Simulation summary

| compound | space group | system | method | remark | result |
|---|---|---|---|---|---|
| AlN(10-10), with one NH2 on each top Al and one H on each top N, after adsorbing 2.2 HCl per nm² | - | 0.93 nm² cell | r2SCAN+rVV10 | - | mean Bader charge (added H bonded to 1 N) 0.46 e; mean H-N bond length (added H bonded to 1 N) 1.038 Å |
| atomic H on Si-precovered Mo(110) (14.3 Si/nm²) | - | surface cell area 1.75 nm² | rev-vdW-DF2 | this method missed its lab check on clean surfaces; the surface itself rearranges; the clean surface's cell may differ in width | change in adsorption energy from the clean surface (positive if weaker) 0.27 eV |
| ditantalum nitride | P3̄1m | Ni diffusion via vacancies, Ta-site species + V_Ta pair, chemical-potential range cut off by elemental precipitation or spontaneous vacancies, stability against other compounds not imposed | RPBE on r2SCAN geometries | the same calculation in r2SCAN missed its lab check; diffusion in real samples may be far faster | activation energy of diffusion with equilibrium vacancies (Ta-rich) 5.00 eV; activation energy of diffusion with equilibrium vacancies (N-rich) 3.83 eV |
| gaseous Ta(O)H2 | - | name: dihydridooxotantalum | ωB97X-D3(BJ) | - | Ta-O distance 1.694 Å; Ta-H distance (center to ligand) 1.793 Å; H-Ta-H angle 119 degrees; H-Ta-O angle 107 degrees |
| monoclinic HfO2 | P21/c | As on Hf's site, charge -2, spin 1/2, about C1 symmetry, nucleus: O with 3 Hf at 2.05 to 2.15 Å, 2.95 Å from the atom with the most spin | DFT-HSE06 | this charge is never the stable one | net p spin on the atom (in its PAW sphere) 0.008 electrons |
| Rh(Me-amd)(CO)2 adsorbed on Rh(111) precovered with 23.5 B per nm² | - | 1.57 nm² cell, Me-amd: N,N'-dimethylacetamidinate | RPBE//rev-vdW-DF2 | the same calculation in rev-vdW-DF2 missed its lab check on clean surfaces; the surface itself rearranges; an adsorbed state may be short-lived; the layer has a lower arrangement that the search missed; the search may have missed a lower arrangement of the layer; it binds differently on the clean surface | change in adsorption energy from the clean surface (positive if weaker) 0.73 eV |
| wurtzite zinc oxide | - | B at the O position | DFT-HSE06 | this charge state isn't settled | distance from the B atom to its nearest neighbour, O (charge +3) 1.38 Å; displacement of the B atom from the lattice site (charge +3) 2.60 Å |
| CH₃C(N)NCCH₂_ads on copper (111) | - | - | rev-vdW-DF2 | - | shortest bond from adsorbate C to surface Cu 2.03 Å; shortest bond from adsorbate N to surface Cu 1.92 Å; longest C-C bond length within the adsorbate 1.50 Å; longest C-N bond length within the adsorbate 1.34 Å |